Computed values

- orthorhombic Pd$_4$AlSi [Pnma]: r²SCAN interband contribution to ε$_2$ at 3 eV 11, interband contribution to ε$_2$ at 5 eV 6.7